Calculated properties

At the HSE06 level, C_{Si}–Mg_{Si} in α-quartz silica (charge -1, spin 1/2, about C1 symmetry, nucleus: Si with 4 O at 1.60 to 1.66 Å, 1.66 Å from the atom with the most spin) (remark: the isotropic part lacks core polarization) shows a ²⁹Si a_iso of 38.4 MHz and an anisotropic ²⁹Si hyperfine constant b (A∥ = a + 2b) of -0.78 MHz.
At the LAK on r2SCAN geometries level, an O atom (bonded to 1 In, 1 Ga and 2 Zn; 3.40 Å from the defect) at an O vacancy (charge +2; the missing O was bonded to 3 In; nearest metals In at 2.1 Å, In at 2.2 Å, In at 2.2 Å, Zn at 3.0 Å and In at 3.2 Å) in amorphous InGaZnO4 (a-InGaZnO4) (remark: such values missed their lab check; a learned potential made the glass) shows a C_Q (e²qQ/h) of ¹⁷O of 2.30 MHz.
At the rev-vdW-DF2//r2SCAN+rVV10 level, the SiH4/monoclinic HfO2(-111) adsorption system, bare surface (coverage 0.76 per nm², reacted: split into SiH3 (on O) and H (on Hf), 1 Si-H bond opened) (remark: not checked against measurements; other products may be lower) shows a reactive adsorption energy from the gas (negative if exothermic) of -0.67 eV.
At the r2SCAN level, B_{Si}–Pt_{Si} in Si (silicon) (net charge 0, Cs with pseudo-C3v symmetry) shows a mean B–Si distance over 3 neighbors of the defect B atom in a 64-site cell with one k-point of 2.089 angstrom and a net integrated spin magnetization of 1 μB.